Calculations on MgAl₂O₄ (magnesium aluminum oxide) in R3m with GW (G0W0@HSE06) yield a theoretical band-gap energy of 7.9 eV.